{"formula": "2H-WSe2", "sg": "P63/mmc", "case": "complex formed by a selenium vacancy defect and a hydrogen interstitial defect, 2H polytype, at the measured lattice, charge +1, atom: W with 1 H at 2.05 Å and 5 Se at 2.51 to 2.53 Å, 2.0 Å from the defect", "xc": "r2SCAN ΔSCF", "remark": "such values missed their lab check, which had only other elements; less sure, as charge may have moved towards the hole", "W 4f core-level shift relative to the perfect crystal [eV]": 0.59, "final-state contribution to the W 4f core-level shift relative to the perfect crystal [eV]": -0.04}